First-principles data

At the r2SCAN+U level, cesium manganese bromide [No. 194] shows a density of 4.21 g cm⁻³ and a decomposition energy (negative if stable) of -32 meV atom⁻¹. Measurements on it find a density of 4.34 g/cm³ (CsNiCl3 type, X-ray density).
According to DD-RSH-CAM with spin-orbit coupling, 6H-rubidium magnesium hydride has a calculated energy band gap of 5.02 eV.
According to PBE, U<sub>4</sub>Tc<sub>7</sub>Ge<sub>6</sub> [No. 229] has a calculated energy band gap of 0.00 eV.
At the r2SCAN+rVV10 level, LiTlZn2S4 [I-4] shows a formation enthalpy of -0.86 eV atom⁻¹.